First-principles data

LAK on r²SCAN geometries predicts that a Zn atom (bonded to 5 O at 1.96 to 2.31 Å) in a-InGaZnO₄ (defect-free, melt-quenched sample 1) (remark: such values missed their lab check; a learned potential made the glass) has a ⁶⁷Zn quadrupolar coupling constant C_Q of -23.1 MHz.